Cs2IrCl4Br2 (space group I4/mmm), (100) surface, 7.4 Å film
functional: DFT (PBEsol)
surface formation energy: 0.12 J m-2

thallium nitrite (TlNO2) (space group No. 152), (10-10) slab, 11.1 Å thick layer
functional: r²SCAN+rVV10
remark: doubtful: it includes the strain energy of another functional's geometry
surface formation energy: 0.24 J m-2

SrLa4Ag5(110) surface (space group No. 123), 8.0 Å thick layer
functional: HSE06 hybrid DFT
remark: doubtful: it includes the strain energy of another functional's geometry
surface formation energy: 0.75 J m-2

CoNiCu(100) surface (space group No. 129), 3.7 Å thick layer
functional: PET-OMat-S (machine-learned potential)
surface formation energy: 2.23 J m-2